Task: estimate the r2SCAN result for YAgMg (space group P-62m).
Answer: density of states within about 0.4 eV of the Fermi energy 0.818 states/eV per atom

Task: estimate the PBEsol result for GeSi3C3Sn (space group P3m1).
Answer: density of states within about 0.4 eV of the Fermi energy 0.145 states/eV per atom

Task: estimate the PBE result for neutral H in an interstitial position (H<sub>i</sub>) in MoW<sub>2</sub>Si<sub>6</sub> (space group Fmmm) (periodic cell with 27 atoms).
Answer: density of states within about 0.4 eV of the Fermi energy 0.153 states/eV per atom

Q: What does PBE give for SnTaBa<sub>2</sub>O<sub>6</sub> (space group Fm-3m)?
A: The density of states within about 0.4 eV of the Fermi energy is 0.175 states/eV per atom, the polycrystalline shear modulus in the Voigt-Reuss-Hill approximation is 63.89 GPa, the E<sub>VRH</sub> is 163.3 GPa, the highest phonon frequency at q = 0 for the cell used in the calculation is 740.0 cm^-1, the Poisson's ratio (Voigt–Reuss–Hill average) is 0.278 and the longitudinal wave velocity of the polycrystalline aggregate is 5.389 km s⁻¹.

Q: What does PBE give for C-site B (B<sub>C</sub>) (site 2 of 3) in WTa<sub>4</sub>C<sub>5</sub> (space group R-3m) (1-in-20 replacement)?
A: The density of states within about 0.4 eV of the Fermi energy is 0.345 states/eV per atom.

Task: estimate the PBEsol result for C-site O (O<sub>C</sub>) in delta-WC (1-in-18 replacement).
Answer: density of states within about 0.4 eV of the Fermi energy 0.108 states/eV per atom

Q: What does r2SCAN+D3(BJ) give for Ga<sub>2</sub>CdLi (space group P2/m)?
A: The density of states within about 0.4 eV of the Fermi energy is 0.303 states/eV per atom.

Q: What does PBE give for a neutral missing Bi atom (v<sub>Bi</sub>) (6-fold site) in Bi<sub>3</sub>Rb<sub>2</sub> (space group Fmmm) (periodic cell with 30 atoms)?
A: The density of states within about 0.4 eV of the Fermi energy is 0.499 states/eV per atom.

Q: What does MS2 give for NiTi<sub>2</sub>HfSi<sub>4</sub> (space group Pm)?
A: The density of states within about 0.4 eV of the Fermi energy is 0.540 states/eV per atom.

Q: What does PBE give for C-site Si (Si<sub>C</sub>) (site 1 of 2) in Ta<sub>2</sub>HfC<sub>3</sub> (space group Immm) (in-plane biaxial strain of -1.5%, (001) orientation (pseudocubic {110}), 1-in-15 substitution)?
A: The density of states within about 0.4 eV of the Fermi energy is 0.270 states/eV per atom.

Task: estimate the PBE+D3(BJ) result for Hf-site Sb (Sb<sub>Hf</sub>) (site 1 of 2) in ReHf<sub>3</sub>S<sub>8</sub> (space group P-6m2) (1-in-9 replacement).
Answer: density of states within about 0.4 eV of the Fermi energy 0.307 states/eV per atom

Task: estimate the LDA result for Si-site Al (Al<sub>Si</sub>) (site 5 of 7) in Pt<sub>5</sub>Co<sub>3</sub>GeSi<sub>7</sub> (space group Pm) (x_Al = 14.3%).
Answer: density of states within about 0.4 eV of the Fermi energy 0.262 states/eV per atom

Task: estimate the PBEsol result for Sn substituting for In in InAlCO (space group P3m1) (1 in 9) (remark: doubtful).
Answer: density of states within about 0.4 eV of the Fermi energy 0.082 states/eV per atom

Task: estimate the PBEsol result for Si-site Sb (Sb<sub>Si</sub>) in ordered Sn<sub>0.375</sub>Si<sub>0.125</sub>Ge<sub>0.5</sub> (space group P-43m) (1-in-4 replacement) (remark: doubtful).
Answer: density of states within about 0.4 eV of the Fermi energy 0.143 states/eV per atom

Task: estimate the PBE result for Al-site Pb (Pb<sub>Al</sub>) in AlNb<sub>4</sub>TiC<sub>2</sub> (space group P-6m2) (1-in-4 replacement) (remark: doubtful: the cells may differ in a second way, such as a distortion that only some of them made, so their differences needn't come from the stated change).
Answer: density of states within about 0.4 eV of the Fermi energy 0.690 states/eV per atom

Q: What does revPBE+D3(BJ) give for BaAlGe (space group P-6m2)?
A: The density of states within about 0.4 eV of the Fermi energy is 0.524 states/eV per atom.